First-principles data

Formula & Symmetry & Functional & Remark & Hole conductivity effective mass (directional harmonic mean) [m₀] \\
\hline
SiSb$_{4}$Se$_{7}$ & P-3m1 & DFT-r2SCAN & doubtful: the gap is so narrow that the bands may be inverted & 0.180 \\
LiScHf2O6 & R3 & DFT-PBEsol & doubtful & 3.378 \\